We ran r2SCAN+rVV10 on a freestanding (001)-oriented monoclinic Hf0.5Zr0.5O2 (P21/c) thin film with a thickness of 6 cation layers (Hf and Zr in alternate planes, 2×1 cell, bare, doped with 1 Ta for Hf and 1 N for O per 53 Å² cell, dopants in the outermost cation layer at the face with the lower vacuum level before doping) (remark: not checked against measurements) and found that its shortest d(Ta–N) is 2.01 Å and its avg. bond-vector change (far from dopants) is 0.00 Å.